First-principles data

crystal & space group & case & method & remark & result \\
\hline
2H-AlN & - & S$_{\mathrm{N}}$-V$_{\mathrm{Al}}$ pair, overall spin moment 1 μB when the defect charge is -1, 0 μB when it is -2 & DD-r2SCAN & such values missed their lab check & structural relaxation energy of the q = -1 state from the atomic positions of the q = -2 state 0.83 eV; Huang–Rhys factor S for relaxation in charge state -1 from the geometry of charge state -2 13; accepting-mode phonon energy ħΩ for charge state -1, along the -1/-2 configuration coordinate 57 meV; structural relaxation energy of the q = -2 state from the atomic positions of the q = -1 state 0.86 eV; Huang–Rhys factor S for relaxation in charge state -2 from the geometry of charge state -1 12; accepting-mode phonon energy ħΩ for charge state -2, along the -1/-2 configuration coordinate 62 meV \\
baddeleyite-type HfO$_2$ & - & Ba$_{\mathrm{Hf}}$-H$_{\mathrm{i}}$ pair, net spin moment: 1 μB for charge 0, 0 μB for charge -1, metastable defect configuration for charge -1 & r²SCAN & one charge is never the lowest (negative U); from an extrapolated curve; such values missed their lab check & structural relaxation energy of the q = 0 state from the atomic positions of the q = -1 state 0.90 eV; Huang–Rhys factor S for relaxation in charge state 0 from the geometry of charge state -1 40 \\
α-quartz SiO2 & P3221 & Zr on Si's site next to Zr on Si's site, net spin 0 μB at charge 0 and 1 μB at charge -1, in a metastable form at charge -1 & r²SCAN & the same atoms are lower as another defect; the pair isn't bound at some charges; such values missed their lab check & structural relaxation energy of the q = 0 state from the atomic positions of the q = -1 state 1.30 eV \\
c-Si & - & As$_{\mathrm{Si}}$-Zn$_{\mathrm{Si}}$ pair, overall spin moment 1 μB when the defect charge is 0, 0 μB when it is -1 & HSE & such values missed their lab check & structural relaxation energy of the q = 0 state from the atomic positions of the q = -1 state 0.10 eV; Huang–Rhys factor S for relaxation in charge state 0 from the geometry of charge state -1 4.5; accepting-mode phonon energy ħΩ for charge state 0, along the 0/-1 configuration coordinate 23 meV; structural relaxation energy of the q = -1 state from the atomic positions of the q = 0 state 0.15 eV; Huang–Rhys factor S for relaxation in charge state -1 from the geometry of charge state 0 5.5; accepting-mode phonon energy ħΩ for charge state -1, along the 0/-1 configuration coordinate 27 meV \\
beta-Si$_3$N$_4$ & P6$_3$/m & C$_{\mathrm{N}}$-H$_{\mathrm{i}}$ pair, N site type: 3 × Si at mean 1.73 Å, spin polarization 0 μB at q = +2 and 1 μB at q = +1, metastable minimum used for q = +1 & DD-r2SCAN & a lower electronic state was found; one charge is never the lowest (negative U); the pair isn't bound at some charges; such values missed their lab check & structural relaxation energy of the q = +2 state from the atomic positions of the q = +1 state 1.43 eV; structural relaxation energy of the q = +1 state from the atomic positions of the q = +2 state 3.56 eV \\
zinc-blende SiC & - & Zn$_{\mathrm{Si}}$ defect, overall spin moment 2 μB when the defect charge is 0, 1 μB when it is -1 & HISS & such values missed their lab check & structural relaxation energy of the q = 0 state from the atomic positions of the q = -1 state 0.39 eV; Huang–Rhys factor S for relaxation in charge state 0 from the geometry of charge state -1 7.8; accepting-mode phonon energy ħΩ for charge state 0, along the 0/-1 configuration coordinate 43 meV; structural relaxation energy of the q = -1 state from the atomic positions of the q = 0 state 0.45 eV; Huang–Rhys factor S for relaxation in charge state -1 from the geometry of charge state 0 7.9; accepting-mode phonon energy ħΩ for charge state -1, along the 0/-1 configuration coordinate 51 meV \\
wurtzite GaN & P63mc & Cd on Ga's site next to a vacancy of Ga, net spin 1 μB at charge +1 and 0 μB at charge 0 & DD-r2SCAN & the same atoms are lower as another defect; such values missed their lab check & structural relaxation energy of the q = +1 state from the atomic positions of the q = 0 state 0.61 eV; Huang–Rhys factor S for relaxation in charge state +1 from the geometry of charge state 0 15; accepting-mode phonon energy ħΩ for charge state +1, along the +1/0 configuration coordinate 34 meV; structural relaxation energy of the q = 0 state from the atomic positions of the q = +1 state 0.70 eV; Huang–Rhys factor S for relaxation in charge state 0 from the geometry of charge state +1 17; accepting-mode phonon energy ħΩ for charge state 0, along the +1/0 configuration coordinate 36 meV \\
alpha-quartz GeO$_2$ & - & Al$_{\mathrm{Ge}}$ defect, net spin moment: 2 μB for charge +1, 1 μB for charge 0, metastable defect configuration for charge 0 & HISS & such values missed their lab check & structural relaxation energy of the q = +1 state from the atomic positions of the q = 0 state 1.32 eV; Huang–Rhys factor S for relaxation in charge state +1 from the geometry of charge state 0 35; accepting-mode phonon energy ħΩ for charge state +1, along the +1/0 configuration coordinate 32 meV; structural relaxation energy of the q = 0 state from the atomic positions of the q = +1 state 1.68 eV; Huang–Rhys factor S for relaxation in charge state 0 from the geometry of charge state +1 37; accepting-mode phonon energy ħΩ for charge state 0, along the +1/0 configuration coordinate 41 meV \\
cubic In$_2$O$_3$ & - & Tc$_{\mathrm{In}}$ defect, In site type: 6 × O at mean 2.18 Å, spin polarization 2 μB at q = +2 and 3 μB at q = +1, metastable minimum used for q = +2 & r²SCAN & such values missed their lab check & structural relaxation energy of the q = +2 state from the atomic positions of the q = +1 state 0.66 eV; Huang–Rhys factor S for relaxation in charge state +2 from the geometry of charge state +1 13; accepting-mode phonon energy ħΩ for charge state +2, along the +2/+1 configuration coordinate 43 meV; structural relaxation energy of the q = +1 state from the atomic positions of the q = +2 state 0.78 eV; Huang–Rhys factor S for relaxation in charge state +1 from the geometry of charge state +2 16; accepting-mode phonon energy ħΩ for charge state +1, along the +2/+1 configuration coordinate 44 meV \\
alpha-Al$_2$O$_3$ & - & Mo$_{\mathrm{Al}}$ defect, overall spin moment 2 μB when the defect charge is -1, 1 μB when it is -2 & HSE & such values missed their lab check & structural relaxation energy of the q = -1 state from the atomic positions of the q = -2 state 1.21 eV; Huang–Rhys factor S for relaxation in charge state -1 from the geometry of charge state -2 19; accepting-mode phonon energy ħΩ for charge state -1, along the -1/-2 configuration coordinate 54 meV; structural relaxation energy of the q = -2 state from the atomic positions of the q = -1 state 1.12 eV; Huang–Rhys factor S for relaxation in charge state -2 from the geometry of charge state -1 18; accepting-mode phonon energy ħΩ for charge state -2, along the -1/-2 configuration coordinate 52 meV \\
BN & F-43m & interstitial N, net spin 2 μB at charge +1 and 1 μB at charge 0 & DD-r2SCAN & such values missed their lab check & structural relaxation energy of the q = +1 state from the atomic positions of the q = 0 state 0.69 eV; Huang–Rhys factor S for relaxation in charge state +1 from the geometry of charge state 0 6.3; accepting-mode phonon energy ħΩ for charge state +1, along the +1/0 configuration coordinate 100 meV; structural relaxation energy of the q = 0 state from the atomic positions of the q = +1 state 0.64 eV; Huang–Rhys factor S for relaxation in charge state 0 from the geometry of charge state +1 5.6; accepting-mode phonon energy ħΩ for charge state 0, along the +1/0 configuration coordinate 105 meV \\
monoclinic Ga$_2$O$_3$ & - & H$_{\mathrm{i}}$-O$_{\mathrm{i}}$ pair, overall spin moment 0 μB when the defect charge is +1, 1 μB when it is 0 & HISS & a lower electronic state was found; one charge is never the lowest (negative U); such values missed their lab check & structural relaxation energy of the q = +1 state from the atomic positions of the q = 0 state 3.84 eV \\